Computed values

## polar orthorhombic (Pca21) ZrO2 with uncompensated vacancies on 4.69% of the O sites, stress-free, Zr32O61 cell, uniform polarization reversal through the tetragonal structure
r²SCAN+rVV10 results
remark: this method missed its lab check; real films switch at far lower fields
theoretical intrinsic coercivity from the steepest slope of the polarization-reversal path, forward: 11.2 MV/cm
E_c,int from the path's maximum slope, backward direction: 11.3 MV/cm

## monoclinic HfO2 [P21/c], Mo on Hf's site, charge -2, spin 1, about C1 symmetry, nucleus: O with 3 Hf at 2.08 to 2.23 Å and 1 Mo at 2.29 Å, 2.29 Å from the atom with the most spin
PBEsol on HSE06 geometries results
remark: this charge is never the stable one
isotropic part of the ¹⁷O hyperfine tensor: -4.95 MHz
anisotropic part b of the ¹⁷O hyperfine interaction (A∥ = a_iso + 2b): -2.18 MHz
electric quadrupole interaction constant eQV_zz/h of O-17: -1.79 MHz
atomic spin population (Voronoi partitioning): 0.034 electrons